How well do first-principles methods describe Tb2Mo3Si4 (P21/c)?

Band gap. Calculations give 0.00 eV with DFT-PBEsol. Measurements give 0 eV (a metal, no gap).